β-Mo<sub>3</sub>Gd<sub>2</sub>O<sub>12</sub> (space group P-42<sub>1</sub>m, No. 113), Cl substitutional on O (site 3 of 4), substituted fraction x = 1/24 by RS-DDH (remark: doubtful) → calculated max. energy gap near E<sub>F</sub> 3.333 eV
chalcopyrite SnCdAs<sub>2</sub>, In substitutional on Sn, substituted fraction x = 1/8 by DFT-HSE06 → calculated max. energy gap near E<sub>F</sub> 0.206 eV, calculated ε(lowest unoccupied) − ε(highest occupied) 0.000 eV; vs measured: undoped SnCdAs2 (chalcopyrite, I-42d): band gap 0.26 eV (298 K)
ZrSiO<sub>4</sub> (space group I4<sub>1</sub>/amd, No. 141) by B3PW91 → calculated max. energy gap near E<sub>F</sub> 6.710 eV, calculated ε(lowest unoccupied) − ε(highest occupied) 6.710 eV; vs measured: band gap 6.5 eV (body-centred tetragonal, approximate experimental value)
Hg<sub>4</sub>Cd<sub>8</sub>Mg<sub>4</sub>AsTe<sub>15</sub> (space group P1, No. 1) by DFT-HSE06 → calculated max. energy gap near E<sub>F</sub> 1.411 eV, calculated ε(lowest unoccupied) − ε(highest occupied) 0.000 eV